DFT results

- interstitial O near the a-HfO2/a-In3GaZn2O8 interface, 4.3 Å into amorphous In3GaZn2O8 from interface 2, bonded to 1 In + 2 O at charge +2 and to 3 In + 1 Zn at charge -2: TASK (remark: one site in one model; one charge is only metastable; the glass itself may hold the carrier; not converged with the cell's size; its depth differs with its charge; the same calculation in HSE06 missed its lab check) transition level above valence band of amorphous In3GaZn2O8 (+2/+1) -0.10 eV, transition level above valence band of amorphous In3GaZn2O8 (+2/0) -0.39 eV